LiZnFeMo3O8 (space group No. 160); r2SCAN; volume: 10.8 Å³/atom
Ti2TaNb2O7(PO4)3 (space group No. 13); r2SCAN; volume: 11.5 Å³/atom
CsZr6C4Sb3 (space group No. 166); r2SCAN; volume: 21.7 Å³/atom
La4SnO4Cl2 (space group No. 139); r²SCAN+rVV10; volume: 21.3 Å³/atom
Zr3TiGe5 (space group P63/mcm); r2SCAN; volume: 18.1 Å³/atom
KGdO2 (space group No. 166); HSE06; volume: 16.7 Å³/atom
PtSbTe4 (space group P2/m); r²SCAN+rVV10; volume: 28.4 Å³/atom
GdYGaAlO6 (space group No. 2); HSE06; volume: 10.7 Å³/atom